{"compound": "Ag4Pt7IrZr4", "space_group": "C2, monoclinic", "system": "two solute atoms far from each other", "method": "DFT-PBEsol", "density of states within about 0.4 eV of the Fermi level [states/eV per atom]": 0.376}
{"compound": "V4AuCuC2", "space_group": "P-6m2", "system": "(11-20) surface, 5.8 Å film", "method": "DFT-HSE06", "work function [eV]": 3.98}
{"compound": "CaBaSi", "space_group": "Pnma, orthorhombic", "system": "(0 1 0) face, 5.0 Å thick film", "method": "MACE-MPA-0+D3(BJ) (machine-learned potential)", "surface energy [J/m²]": 0.54}
{"compound": "Pt7Sc", "space_group": "Fm-3m, cubic", "system": "Au incorporated on the Pt sublattice (next to 10 Pt and 2 Sc), substitution level 1/28", "method": "rev-vdW-DF2", "density of states within about 0.4 eV of the Fermi level [states/eV per atom]": 0.943}
{"compound": "Co3Ti", "space_group": "P6_3/mmc, hexagonal", "system": "(0001) face, 6.2 Å thick film", "method": "DFT-r2SCAN", "remark": "doubtful", "density of states within about 0.2 eV of the Fermi level [states/eV per atom]": 0.801, "spin polarisation near the Fermi level [%]": -67.12, "largest spin moment on one atom [μB]": 1.605}
{"compound": "Nb3Ta3AsP5", "space_group": "P1, triclinic", "method": "DFT-HSE06", "computed gap between filled and empty levels [eV]": 0.123}
{"compound": "InSc2MgN", "space_group": "P4/mmm, tetragonal", "system": "neutral vacant In site, 30-atom host supercell", "method": "MS-PBEl", "density of states within about 0.4 eV of the Fermi level [states/eV per atom]": 0.367}
{"compound": "AgNa4I5", "space_group": "R-3m, rhombohedral", "system": "(11-20) face, 4.5 Å thick film", "method": "DFT-HSE06", "surface energy [J/m²]": 0.14}
{"compound": "tetragonal TiPbO3", "space_group": "P4mm, tetragonal", "system": "Ru incorporated on the Ti sublattice, substitution level 1/8", "method": "CAM-B3LYP", "computed widest gap near the Fermi level [eV]": 5.322, "computed gap between filled and empty levels [eV]": 5.322, "net spin moment of the cell [μB]": 2, "largest spin moment on one atom [μB]": 1.443}
{"compound": "HfTi2Al2", "space_group": "P4/mbm", "system": "(100) surface, 14.7 Å film", "method": "DFT-r2SCAN", "surface energy [J/m²]": 2.13}
{"compound": "Bi3Au3Ba", "space_group": "P6_3/m, hexagonal", "method": "PET-MAD-S 1.6 (machine-learned potential)", "shear modulus (Hill average) [GPa]": 13.55, "Young's modulus (Hill average) [GPa]": 36.77, "elastic constant C11 [GPa]": 53.28, "elastic constant C12 [GPa]": 29.93, "elastic constant C13 [GPa]": 38.66, "elastic constant C33 [GPa]": 74.54}
{"compound": "Sc3Se", "space_group": "P1, triclinic", "system": "neutral vacant Sc site (13-fold site), Sc-rich case, periodic cell with 32 atoms", "method": "DFT-r2SCAN", "formation energy [eV]": 1.17}
{"compound": "Zn3CrZr4", "space_group": "P4/mmm, tetragonal", "system": "(1 1 0) face, 4.6 Å thick film", "method": "DFT-HSE06", "remark": "doubtful: it includes the strain energy of another functional's geometry", "surface energy [J/m²]": 1.59}
{"compound": "Ru3WSi2", "space_group": "P4/mmm, tetragonal", "system": "(1 1 0) face, 8.1 Å thick film", "method": "DFT-r2SCAN", "surface energy [J/m²]": 2.39}
{"compound": "Mg2SeI2", "space_group": "R-3m, rhombohedral", "system": "2D sheet, 2 ML", "method": "r2SCAN+D3(BJ)", "ionization potential [eV]": 6.42}
{"compound": "Al5ZrSc2", "space_group": "I4/mmm, tetragonal", "system": "(1 0 0) face, 8.2 Å thick film", "method": "mBEEF", "work function [eV]": 3.94}
{"compound": "3R-MoS2", "space_group": "R3m", "system": "I substituting for S (site 2 of 2), 1 in 32", "method": "HSE06+D3(BJ)", "computed widest gap near the Fermi level [eV]": 0.873, "computed gap between filled and empty levels [eV]": 0.139, "net spin moment of the cell [μB]": 1, "largest spin moment on one atom [μB]": 0.319}
{"compound": "GaIn2As3", "space_group": "R3, rhombohedral", "system": "Hf incorporated on the In sublattice (site 2 of 2), substitution level 1/8", "method": "DFT-HSE06", "remark": "doubtful: it includes the strain energy of another functional's geometry", "substitution energy [eV]": 0.59}
{"compound": "Ti6GaN", "space_group": "R-3", "method": "PET-MAD-S 1.6 (machine-learned potential)", "remark": "without LO-TO splitting", "highest zone-center phonon frequency [cm⁻¹]": 604}
{"compound": "Fe3Sc2Si", "space_group": "P6_3/mmc, hexagonal", "method": "DFT-r2SCAN", "density of states within about 0.4 eV of the Fermi level [states/eV per atom]": 0.731, "spin polarisation near the Fermi level [%]": -37.39, "largest spin moment on one atom [μB]": 2.361}
{"compound": "LiCu2TaSe4", "space_group": "P-42m", "system": "As substituting for Se, 1 in 16", "method": "DD-PBE0", "computed widest gap near the Fermi level [eV]": 1.528, "computed gap between filled and empty levels [eV]": 0.956, "net spin moment of the cell [μB]": 1, "largest spin moment on one atom [μB]": 0.230}
{"compound": "SnPd12Sc3", "space_group": "P4/mmm, tetragonal", "system": "neutral vacant Sc site (site 2 of 2), 32-atom supercell, referenced to the pure elements", "method": "r2SCAN+D3(BJ)-ATM", "formation energy [eV]": 5.27}
{"compound": "TaTi2C2N", "space_group": "P-3m1, trigonal", "system": "neutral vacant C site, 24-atom host supercell", "method": "DFT-r2SCAN", "density of states within about 0.4 eV of the Fermi level [states/eV per atom]": 0.338}
{"compound": "KRb2TeH", "space_group": "P4/mmm, tetragonal", "method": "HISS", "computed widest gap near the Fermi level [eV]": 3.481, "computed gap between filled and empty levels [eV]": 3.481}